Simulation summary

With transition-state theory on r2SCAN+rVV10 (no better than guessing on published processes), we obtain for the initial uptake of HfCl4 after the inhibitor N,N-dimethylaniline (100 Pa; a full layer wherever it stays) on bare W(110) vs. amorphous Si3N4 (4.3 nm⁻² NH2, 4.3 nm⁻² NH) (partial pressure of the precursor: 10 Pa) (remark: this method missed its lab check on sticking probabilities; first steps on ideal surfaces, not a film's selectivity; one patch of a glass that a learned potential made; the limits are for a further step that takes 1 s or no time; the slab has a lower form; this approach missed its lab check on selectivity; uptake on Si3N4 may be too high; uptake on W(110) may be too low) a lower limit of log10 of the uptake-rate ratio W(110)/Si3N4 at 150 °C of -7.2, a lower limit of log10 of the uptake-rate ratio W(110)/Si3N4 at 250 °C of -9.2, a lower limit of log10 of the uptake-rate ratio W(110)/Si3N4 at 350 °C of -10.6, an upper limit of the log10 uptake-rate ratio W(110)/Si3N4 at 150 °C of 0.0, an upper limit of the log10 uptake-rate ratio W(110)/Si3N4 at 250 °C of 0.0 and an upper limit of the log10 uptake-rate ratio W(110)/Si3N4 at 350 °C of 0.0.